{"compound": "Ba2PCl", "space_group": "R-3m", "method": "HSE06 hybrid DFT", "calculated E_gap [eV]": 1.83}
{"compound": "K2Ca3Ge8", "space_group": "Pm", "method": "r2SCAN meta-GGA", "ΔEf [eV/atom]": -0.39}
{"compound": "orthorhombic Ba₂BiCuSe₄", "space_group": "Cmc2₁", "method": "r²SCAN+rVV10", "ΔEf [eV/atom]": -1.36}
{"compound": "tetragonal Mn₄OF₆", "space_group": "P4₂/nmc", "method": "r²SCAN+U", "highest magnetic moment on any atom [μB]": 4.18, "magnetisation μ0M [T]": 0.00, "lowest energy among non-FM spin configurations, referenced to FM [meV per magnetic atom]": -26}
{"compound": "orthorhombic RaTiS₃", "space_group": "Cmc2₁", "system": "start: r²SCAN", "method": "GW (G₀W₀@r²SCAN)", "calculated E_gap [eV]": 1.09}
{"compound": "EuRh2Be2", "space_group": "I4/mmm", "method": "DFT (PBE)", "atomic volume [Å³/atom]": 15.5}
{"compound": "hexagonal LaZnGa", "space_group": "P6₃/mmc", "method": "r2SCAN meta-GGA", "ΔEf [eV/atom]": -0.60}
{"compound": "tetragonal KGaO₂", "space_group": "I4̄2d", "method": "r²SCAN+U", "calculated lowest direct bandgap [eV]": 3.81}